Simulation summary

Ta2NbSi6, film, in (001) orientation,, t_film ≈ 13 Å, surface ∥ parent {0001}_hex by GGA-PBE → computed band gap 0.00 eV
(001)-oriented rock salt InN surface (Fm-3m), thickness t = 9.3 Å by GGA-PBEsol → surface energy 0.92 J/m2
galena (PbS) (Fm-3m), (110) surface, thickness t = 12.5 Å by HSE → computed band gap 1.60 eV [expt.: bulk PbS (cubic, Fm-3m): band gap = 0.41 eV (298 K)]
ordered InP0.5As0.5 (R3m), V_As^{0} center, +3% biaxial strain in the (0001) plane (cubic {111}), 28-atom supercell, referenced to the pure elements by GGA-PBE (remark: doubtful) → E_form 2.55 eV
ordered LiCl0.75I0.25 (R-3m) by GGA-PBE → length of lattice vector a 3.827 Å, unit cell dimension c 37.08 Å, ρ 2.764 g/cm^3, average nearest-neighbour interatomic distance 2.668 Å, mean nearest-neighbour (NN) distance of iodine for a coordination number of 6 2.883 Å
ordered Hf0.5Zr0.25Ti0.25N (Pmmm), C_N center (next to 4 Hf and 2 Ti), 25% C doping by AM05 → average DOS within approximately ±0.4 eV of the Fermi level 0.311 states/eV per atom
ordered GaSb0.75P0.25 (P-43m) by GGA-PBEsol → polycrystalline P-wave velocity 4.392 km s⁻¹, transverse sound velocity v_t of the polycrystalline aggregate 2.527 km s⁻¹, Debye temperature (elastic) 281.2 K
HfZrCu (I4mm) by r²SCAN+SOC → average DOS within approximately ±0.2 eV of the Fermi level 0.481 states/eV per atom, Fermi velocity averaged over the Fermi surface 4.074 10⁵ m/s